Calculated properties

crystal  symmetry  theory  E_form [eV atom⁻¹]  experimental value
Ag₃SO₄  P-3m1  r2SCAN  -0.8  -
GeSe (germanium selenide)  Cmc2₁  r²SCAN+rVV10  -0.2  GeSe (Pnma): formation enthalpy -50.3 kJ/mol (298.15 K, fluorine combustion calorimetry)
LiNb₃O₈ (lithium triniobate)  C2/c  HSE06  -2.7  -
Y₃InCN  P6₃mc  r2SCAN  -1.0  -